DFT results

Li2SnGeSe3S [Cm], -1.6% biaxial strain in the (100) plane / PBEsol / static ε$_{r}$: 25.8
CsPdO6Cl [P312] / PBEsol / static ε$_{r}$: 9.6
MgCdPbZnSe4 [I-4], +2% uniaxial strain along [110] / PBEsol / static ε$_{r}$: 11.2
tetragonal Al$_{2}$SiS [I-42d] / PBEsol / static ε$_{r}$: 13.5
orthorhombic Li$_{3}$Na$_{3}$TePo$_{2}$ [Imm2], uniaxial strain ε = +1.5% along [001] / r2SCAN / static ε$_{r}$: 8.8
orthorhombic Ba$_{5}$SSe$_{4}$ [Immm], uniaxial strain ε = +2.4% along [010] / PBEsol / static ε$_{r}$: 15.6
tetragonal HfBaN$_{2}$ [I-42d] / PBEsol / static ε$_{r}$: 16.0
orthorhombic VNbO$_{5}$ [Ama2], ε$_{biax}$ = +3.6% in the (001) plane / r²SCAN+D3(BJ)-ATM / static ε$_{r}$: 12.2
tetragonal magnesium telluride [P4$_{2}$/mnm], 0.5 GPa / r2SCAN / static ε$_{r}$: 7.0 [expt.: MgTe (β, wurtzite, P63mc) at ambient pressure: static permittivity 6.1]
YInF₄ [No. 15], on the lattice of ScInF4 / PBEsol / static ε$_{r}$: 25.6
elpasolite AlLiK$_{2}$H$_{6}$ / PBEsol / static ε$_{r}$: 8.9
tetragonal MgB$_{2}$GeN$_{4}$ [I-42m], 16 GPa / r2SCAN / static ε$_{r}$: 10.1
hexagonal Sr$_{3}$BPO$_{3}$ [P6$_{3}$/mmc] / r²SCAN+D4 / static ε$_{r}$: 11.7
monoclinic SnGe$_{2}$Se$_{6}$ [C2/c] / PBEsol (remark: doubtful) / static ε$_{r}$: 13.5
rhombohedral Al$_{6}$InN$_{7}$ [R3m], uniaxial strain ε = +0.5% along [0001] / r2SCAN / static ε$_{r}$: 8.7
orthorhombic GaInP$_{2}$ [Cmmm], 1.5 GPa / r2SCAN / static ε$_{r}$: 11.1
rhombohedral InLi$_{2}$RbBr$_{6}$ [R-3] / PBEsol / static ε$_{r}$: 7.1
antifluorite dilithium telluride, (001) plane strained biaxially by -1.5%, remaining dimensions unchanged / PBEsol / static ε$_{r}$: 8.0
tetragonal CaSrO$_{2}$ [P-4m2] / PBEsol / static ε$_{r}$: 7.2
trigonal scandium(III) fluoride [P-3m1] / PBEsol / static ε$_{r}$: 21.2
tetragonal SnCa$_{2}$GeAs$_{4}$ [I-4] / PBEsol (remark: doubtful) / static ε$_{r}$: 26.7
monoclinic MgCa$_{2}$S$_{3}$ [Cc], constrained to the Ca$_{2}$MgSe$_{3}$ lattice / PBEsol / static ε$_{r}$: 7.8
rhombohedral Al$_{5}$InN$_{4}$As$_{2}$ [R3], ε$_{biax}$ = +0.8% in the (0001) plane / PBEsol / static ε$_{r}$: 13.2
monoclinic Sr$_{6}$S$_{5}$Se [C2/m] / r2SCAN / static ε$_{r}$: 10.6
hexagonal BeNaAs [P6$_{3}$/mmc] / r²SCAN+D3(BJ) / static ε$_{r}$: 10.6
triclinic PbZrCaO$_{5}$ [P-1] / r2SCAN / static ε$_{r}$: 30.9
tetragonal PbZnLi$_{2}$O$_{4}$ [I-42m] / PBEsol (remark: doubtful) / static ε$_{r}$: 10.5
orthorhombic barium fluorozirconate [Cmme] / PBEsol / static ε$_{r}$: 11.7
chalcopyrite beryllium silicon nitride / r2SCAN / static ε$_{r}$: 8.3
orthorhombic Cd$_{3}$Mg$_{2}$S$_{4}$Se [Imm2] / r2SCAN / static ε$_{r}$: 7.9
K3AuC4N4 [R3c] / r2SCAN / static ε$_{r}$: 6.0
monoclinic Hg$_{2}$PdRb$_{2}$Cl$_{8}$ [C2/m], +1.5% [010]/[001] shear strain / r2SCAN / static ε$_{r}$: 7.5